Computed values

HISS run on 4H-silicon carbide, C_i–O_i complex, overall spin moment 0 μB when the defect charge is +2, 1 μB when it is +1 (remark: such values missed their lab check) finished: Franck–Condon shift d_FC in charge state +2, from the geometry of charge state +1 = 0.49 eV, electron–phonon coupling strength (Huang–Rhys factor) in charge state +2, from the geometry of charge state +1 = 5.8, accepting-mode phonon energy ħΩ for charge state +2, along the +2/+1 configuration coordinate = 78 meV, Franck–Condon shift d_FC in charge state +1, from the geometry of charge state +2 = 0.48 eV, electron–phonon coupling strength (Huang–Rhys factor) in charge state +1, from the geometry of charge state +2 = 5.8, accepting-mode phonon energy ħΩ for charge state +1, along the +2/+1 configuration coordinate = 78 meV
DFT-HSE06 run on monoclinic hafnium dioxide (space group P21/c), N_O–Va_O complex, 3-fold Hf-coordinated O site (mean distance 2.08 Å) and 3-fold Hf-coordinated O site (mean distance 2.08 Å), total magnetic moment 0 μB for q = +3 and 1 μB for q = +2, metastable configuration for q = +3 (remark: a lower electronic state was found; one charge is never the lowest (negative U); such values missed their lab check) finished: Franck–Condon shift d_FC in charge state +3, from the geometry of charge state +2 = 2.15 eV, Franck–Condon shift d_FC in charge state +2, from the geometry of charge state +3 = 3.65 eV